We ran DFT-PBE on K₂SnBr₃I₃ in Fmm2 (remark: doubtful) and found that its lattice constant b is 11.65 Å.